Computed values

melt-quenched amorphous InGaZnO4 (quench rate 3 K/ps), O atom (bonded to 2 Ga and 1 Zn; 2.48 Å from the defect) at an O vacancy holding one H (charge -1; as H on metal; the missing O was bonded to 3 Ga; nearest metals Ga at 1.9 Å, Ga at 2.4 Å, Ga at 2.5 Å, Ga at 2.7 Å and Zn at 3.4 Å) / r²SCAN (remark: such values missed their lab check; a learned potential made the glass; it may ionize in a larger cell; metals trap two of the electrons, and in HSE06 such forms are almost never as stable as charge +1) / C_Q(¹⁷O) 5.41 MHz / electric field gradient asymmetry parameter 0.89